Calculated properties

Crystal & Symmetry & Case & Method & M_tot per cell [μ_B] & Maximum atom-resolved spin moment [μ_B] \\
\hline
alpha-UO₃ & P3̄m1, No. 164 & neutral interstitial H atom (Hᵢ), 36-atom cell & PBEsol+U & 1 & 0.632 \\